Computed values

Formula, Space group, System, Functional, Remark, Result
MoNb11, C2/m, "neutral V_Nb (site 5 of 5), supercell size: 36 atoms", r2SCAN, doubtful: the result may have an error that comes from the set-up or the analysis, mean outward shift of the defect site's first shell of neighbours -0.052 Å
Rh2Ni3, R-3m, "(0001) surface, 10.3 Å film", LDA (VWN), -, theoretical band gap 0.00 eV
CoMnSi2, P4/mmm, "neutral Co_Mn, 32-atom supercell, elemental reference states", WC, doubtful: it includes the strain energy of another functional's geometry, formation energy 0.25 eV
NbRuO4, P-421m, -, MACE-MPA-0 (machine-learned potential), -, bulk modulus 232 GPa
MnLi2F5, C2/c, "neutral V_Mn, supercell size: 32 atoms", HSE06, -, theoretical widest gap near the Fermi level 2.711 eV; theoretical gap between filled and empty levels 2.711 eV; net spin moment of the cell 3 μB; largest spin moment on one atom 2.636 μB
α-AuTi, -, "Pd_Ti, 1/16 substitution", BEEF-vdW, -, density of states within about 0.4 eV of the Fermi level 0.746 states/eV per atom
GaAl2In3As3Sb3, P31m, -, PBEsol, -, longitudinal speed of sound in a polycrystal 4.170 km/s; transverse speed of sound in a polycrystal 2.272 km/s; elastic Debye temperature 246.7 K
IrTiLiSi, F-43m, "neutral V_Li, supercell size: 64 atoms", vdW-DF2, -, theoretical widest gap near the Fermi level 0.942 eV; theoretical gap between filled and empty levels 0.000 eV
SnMnNa2Se4, P-4, "neutral Na_Mn, 32-atom supercell, elemental reference states", HSE06, doubtful: it includes the strain energy of another functional's geometry, formation energy 1.31 eV
Nb5Zr3C4N4, P1, "neutral V_N (site 1 of 4), 32-atom supercell, elemental reference states", PBEsol, -, formation energy 2.60 eV
NiPtCoFe(100) slab, I-4m2, 3.7 Å thick film, HISS, -, largest spin moment on one atom 3.525 μB
Sc2Te3 (scandium(III) telluride), Immm, -, HSE06, -, theoretical band gap 0.67 eV
Na3TaS4 (sodium tetrathiotantalate), I-42m, "(100) surface, 15.4 Å thick film", r2SCAN, -, electron affinity 3.47 eV
Mo6BaTe8, R-3, "neutral Mo_Te (3-fold site), 30-atom supercell, elemental reference states", HSE06, doubtful: it includes the strain energy of another functional's geometry, formation energy 3.81 eV
W2Fe3V3Zr4, R-3m, -, PBEsol, -, formation energy -0.14 eV/atom
HfCu2Tl2S4, C2/m, -, N12, doubtful, mean electron effective mass 0.46 m_e